DFT results

compound	symmetry	case	theory	remark	result
adsorbed niobium cluster of 2 atoms on clean AlN(10-10)	-	lowest flat-lying form	r2SCAN+rVV10	-	closest Nb···Nb contact within the cluster 2.35 Å; shortest bond length to surface N 2.27 Å; cluster net charge from Bader analysis 0.12 e; cluster net spin magnetic moment from Hirshfeld analysis 1.8 Bohr magnetons; metal–support adhesion energy of the whole cluster, with the free cluster held in its adsorbed shape (positive if bound) 5.70 eV
reaction Rh(cod)(Cp)* → Rh(cod)* + (Cp)* on Rh(211) precovered with 11.2 H per nm²	-	1.78 nm² cell, cod: 1,5-cyclooctadiene	r2SCAN+rVV10//rev-vdW-DF2	the same calculation in rev-vdW-DF2 missed its lab check on clean surfaces' barriers; the barrier may be too high, as the path starts above the reactants' lowest state; the slab's lower magnetic state isn't used	E_TS relative to the gas-phase reactant -2.13 eV; transition-state destabilisation relative to the clean surface, both energies referenced to the gas (positive = less stable) 1.32 eV
Nb-site Ga in amorphous NbN	-	mean over sites	PBEsol on r2SCAN geometries	not checked against measurements; a learned potential made the glass	substitutional energy with respect to bulk gallium and bulk niobium 2.44 eV
h-BN	P63/mmc, no. 194	B–Al complex (BN–AlB), at the measured lattice, charge +1, spin 1/2, about Cs symmetry, nucleus: N with 3 B at 1.40 to 1.46 Å, 2.71 Å from the atom with the most spin, mean of 2 alike	HSE06	-	p contribution to the site's PAW-sphere spin magnetisation 0.028 electrons
c-In2O3	-	Rh substitutional on In (RhIn), charge +1, spin 1/2, on the In site with 6 O at a mean 2.18 Å, about Ci symmetry, nucleus: O with 1 Rh at 1.99 Å and 3 In at 2.22 to 2.29 Å, 1.99 Å from the atom with the most spin, mean of 2 alike	PBEsol on HSE06 geometries	-	¹⁷O isotropic hyperfine coupling constant -3.32 MHz; A_dip(¹⁷O) (A∥ = A_iso + 2A_dip) -12.5 MHz; eQV_zz/h at the ¹⁷O nucleus -3.65 MHz; spin density integrated over the atom's Voronoi cell 0.079 electrons
bare InP(110)	-	O atom (bonded to H and O, and to In of the surface) of intact adsorbed H2O2, coverage 0.68 per nm²	PBEsol ΔSCF on r2SCAN+rVV10 geometries	not checked against measurements; at best metastable, as a reacted form is lower; less sure, as electrons probably drifted into a level that the hole pulls down	BE(O 1s) − BE(O 1s of O bonded to H and O in gaseous H2O2) -2.32 eV
amorphous indium-zinc oxide (1:3 In:Zn)	-	O atom (bonded to 4 Zn; 3.55 Å from the defect) at an O vacancy (charge 0; the missing O was bonded to 4 Zn; nearest metals Zn at 1.6 Å, Zn at 1.8 Å, Zn at 1.9 Å, Zn at 2.1 Å and Zn at 3.5 Å)	r²SCAN	not checked against measurements; a learned potential made the glass; with the core hole its sign may differ	initial-state contribution to the O 1s binding energy shift from the average over O atoms in the defect-free film 0.33 eV; defect-induced initial-state shift in the O 1s binding energy of the same atom 0.09 eV
cluster of 4 Nb atoms on Ti(0001)	-	lowest form found, unreacted with the surface	PBEsol	the same calculation in r2SCAN+rVV10 missed its lab check; the program warned about an electronic state; the slab's magnetism may be an artefact	cluster binding energy per atom vs. separated adatoms on the surface (positive = bound) 0.87 eV; energy required to detach a single atom from the cluster onto the bare surface as an isolated adatom 1.02 eV; E/atom above the bulk metal 0.72 eV; energy released per atom on forming the adsorbed cluster from free gas-phase atoms (positive if exothermic) 6.98 eV; reaction energy for dissociation into adsorbed fragments of 2 and 2 atoms 1.32 eV
4H-SiC	-	H–vacancy complex (H_i–V_C), on the hexagonal site of C, net spin 1 μB at charge +2 and 0 μB at charge +1, in a metastable form at charge +1	HSE06	one charge is never the lowest (negative U); other motions may carry the capture; such barriers missed their lab check, and real ones can be far lower	activation barrier for capture of an electron at charge +2, Marcus model 0.99 eV
Al-for-Si substitution at the fluorite CoSi2 Σ3 (112)[1-10] STGB	-	one solute atom per 1.04 nm²	RPBE	not checked against measurements	solute binding energy at the most stable site relative to a substitutional site in bulk CoSi2, negative if bound -0.47 eV
InAlP2 in space group P-4m2 doped to 3.4×10²⁰ cm⁻³ with Te on the P sublattice (1.56% of sites)	-	ordered alloy, periodic array of neutral dopants, at the undoped r2SCAN lattice, no spin-orbit coupling	r²SCAN	not checked against measurements	band velocity at E_F normalised to the undoped value after correction for band folding by the dopant array 0.99; unfolded spectral weight at the Fermi level 95 %; Te character of the band at the Fermi surface 1.4 %; pre-doping band weight on the replaced atom at E_F 0.6 %
reaction Ir(C2H4)2(Cp)* → Ir(cyclo[CCHCHCHCH])(C2H4)2* + H* on Ir(111) precovered with 5.6 NH per nm²	-	1.61 nm² cell	rev-vdW-DF2	this method missed its lab check on clean surfaces' barriers; the layer rearranges into a lower form than its reference; counts from the reactant's rearranged layer; the search may have missed a lower arrangement of the layer	E_a from the adsorbed reactant 0.65 eV